{"formula": "Sr₃Ni₂As₃", "sg": "Cmcm", "xc": "DFT (r2SCAN)", "electron occupation of the 3d subshell per nickel atom": 9.1, "occupied Ni 3d band centre relative to E_F [eV]": -1.31, "electron occupation of the 4s subshell per arsenic atom": 1.7, "occupied As 4s band centre relative to E_F [eV]": -10.79, "electron occupation of the 4p subshell per arsenic atom": 4.3, "occupied As 4p band centre relative to E_F [eV]": -2.83}
{"formula": "Ca₅Sn₃Br₁₆", "sg": "Cm", "xc": "r2SCAN+rVV10", "electron occupation of the 5s subshell per tin atom": 2.0, "tin 5s band centre (filled states only, valence band top at zero) [eV]": -4.85, "electron occupation of the 5p subshell per tin atom": 1.4, "electron occupation of the 4p subshell per bromine atom": 5.6, "bromine 4p band centre (filled states only, valence band top at zero) [eV]": -2.29}
{"formula": "Er₂(SO₄)₃", "sg": "Pbcn", "xc": "DFT (r2SCAN)", "electron occupation of the 5d subshell per erbium atom": 1.2, "erbium 5d band centre (filled states only, valence band top at zero) [eV]": -4.13, "electron occupation of the 3p subshell per sulfur atom": 1.2, "sulfur 3p band centre (filled states only, valence band top at zero) [eV]": -6.11, "electron occupation of the 2p subshell per oxygen atom": 4.9, "oxygen 2p band centre (filled states only, valence band top at zero) [eV]": -2.70}
{"formula": "WCoNi", "sg": "Imm2", "xc": "DFT (r2SCAN)", "electron occupation of the 5d subshell per tungsten atom": 5.1, "occupied W 5d band centre relative to E_F [eV]": -3.33, "electron occupation of the 3d subshell per cobalt atom": 7.8, "occupied Co 3d band centre relative to E_F [eV]": -2.49, "electron occupation of the 3d subshell per nickel atom": 8.8, "occupied Ni 3d band centre relative to E_F [eV]": -2.34}
{"formula": "YHfPt", "sg": "P4/nmm", "xc": "DFT (r2SCAN)", "electron occupation of the 4d subshell per yttrium atom": 2.0, "occupied Y 4d band centre relative to E_F [eV]": -1.54, "electron occupation of the 5d subshell per hafnium atom": 3.1, "occupied Hf 5d band centre relative to E_F [eV]": -2.42, "electron occupation of the 5d subshell per platinum atom": 8.8, "occupied Pt 5d band centre relative to E_F [eV]": -4.02}
{"formula": "Fe₄Au", "sg": "I4/m", "xc": "DFT (r2SCAN)", "electron occupation of the 3d subshell per iron atom": 6.7, "occupied Fe 3d band centre relative to E_F [eV]": -2.76, "electron occupation of the 5d subshell per gold atom": 9.6, "occupied Au 5d band centre relative to E_F [eV]": -5.57}
{"formula": "La₂Y₃Rh₂", "sg": "C2/m", "xc": "DFT (r2SCAN)", "electron occupation of the 4d subshell per rhodium atom": 8.4, "occupied Rh 4d band centre relative to E_F [eV]": -2.70}
{"formula": "Ti₂CrNi₉", "sg": "P4/mmm", "xc": "DFT (r2SCAN)", "electron occupation of the 3d subshell per titanium atom": 3.0, "occupied Ti 3d band centre relative to E_F [eV]": -2.92, "electron occupation of the 3d subshell per chromium atom": 5.1, "occupied Cr 3d band centre relative to E_F [eV]": -2.37, "electron occupation of the 3d subshell per nickel atom": 8.8, "occupied Ni 3d band centre relative to E_F [eV]": -2.21}
{"formula": "Zr₂AuB₂", "sg": "Cmmm", "xc": "DFT (r2SCAN)", "electron occupation of the 4d subshell per zirconium atom": 3.0, "occupied Zr 4d band centre relative to E_F [eV]": -2.59, "electron occupation of the 5d subshell per gold atom": 9.5, "occupied Au 5d band centre relative to E_F [eV]": -4.97, "electron occupation of the 2p subshell per boron atom": 2.6, "occupied B 2p band centre relative to E_F [eV]": -3.84}
{"formula": "TlAc(SeO₄)₂", "sg": "C2/m", "xc": "DFT (r2SCAN)", "electron occupation of the 6s subshell per thallium atom": 1.9, "thallium 6s band centre (filled states only, valence band top at zero) [eV]": -1.50, "electron occupation of the 6p subshell per thallium atom": 0.4, "thallium 6p band centre (filled states only, valence band top at zero) [eV]": -2.51, "electron occupation of the 6d subshell per actinium atom": 0.9, "actinium 6d band centre (filled states only, valence band top at zero) [eV]": -3.27}
{"formula": "KCu₂IBrCl", "sg": "P2₁/m", "xc": "r2SCAN+rVV10", "electron occupation of the 3p subshell per potassium atom": 6.0, "potassium 3p band centre (filled states only, valence band top at zero) [eV]": -13.38, "electron occupation of the 3d subshell per copper atom": 9.8, "copper 3d band centre (filled states only, valence band top at zero) [eV]": -1.26, "electron occupation of the 5p subshell per iodine atom": 5.3, "iodine 5p band centre (filled states only, valence band top at zero) [eV]": -3.25}
{"formula": "Ag₂HgGeTe₂S₂", "sg": "Fmm2", "xc": "r2SCAN+rVV10", "electron occupation of the 4p subshell per germanium atom": 2.3, "electron occupation of the 5s subshell per tellurium atom": 1.8, "occupied Te 5s band centre relative to E_F [eV]": -11.58, "electron occupation of the 5p subshell per tellurium atom": 4.5, "occupied Te 5p band centre relative to E_F [eV]": -2.91, "electron occupation of the 3p subshell per sulfur atom": 4.8}
{"formula": "TiCu₆Zn₅", "sg": "Cmmm", "xc": "DFT (r2SCAN)", "electron occupation of the 3d subshell per titanium atom": 3.2, "occupied Ti 3d band centre relative to E_F [eV]": -2.04, "electron occupation of the 3d subshell per copper atom": 9.8, "occupied Cu 3d band centre relative to E_F [eV]": -3.58, "electron occupation of the 3d subshell per zinc atom": 10, "occupied Zn 3d band centre relative to E_F [eV]": -7.78}
{"formula": "C₂₆H₂₄CoN₂O₁₂", "sg": "P1̄", "xc": "r2SCAN+rVV10", "electron occupation of the 2p subshell per nitrogen atom": 3.4, "nitrogen 2p band centre (filled states only, valence band top at zero) [eV]": -5.16, "electron occupation of the 1s subshell per hydrogen atom": 0.5, "hydrogen 1s band centre (filled states only, valence band top at zero) [eV]": -7.26, "electron occupation of the 3d subshell per cobalt atom": 7.2, "cobalt 3d band centre (filled states only, valence band top at zero) [eV]": -1.72}
{"formula": "C₁₆H₈Fe₃N₂O₉S₂", "sg": "P1̄", "xc": "r2SCAN+rVV10", "electron occupation of the 2p subshell per nitrogen atom": 3.2, "nitrogen 2p band centre (filled states only, valence band top at zero) [eV]": -6.19, "electron occupation of the 1s subshell per hydrogen atom": 0.6, "hydrogen 1s band centre (filled states only, valence band top at zero) [eV]": -6.14, "electron occupation of the 3d subshell per iron atom": 6.8, "iron 3d band centre (filled states only, valence band top at zero) [eV]": -2.26}
{"formula": "AsPO₄", "sg": "P2₁/m", "xc": "r2SCAN+rVV10", "electron occupation of the 2p subshell per oxygen atom": 5.0, "oxygen 2p band centre (filled states only, valence band top at zero) [eV]": -3.38}